First-principles data

Q: What does DD-PBE0 on HSE06 geometries give for the complex formed by a boron-for-aluminum substitution and a nitrogen self-interstitial in w-aluminum nitride (charge 0, spin 1/2, about Cs symmetry, nucleus: Al with 5 N at 1.92 to 2.07 Å, 2.07 Å from the atom with the most spin)?
A: The quadrupole coupling eQVzz/h of ²⁷Al is 2.24 MHz and the net spin on the atom (in its Voronoi cell) is -0.003 electrons.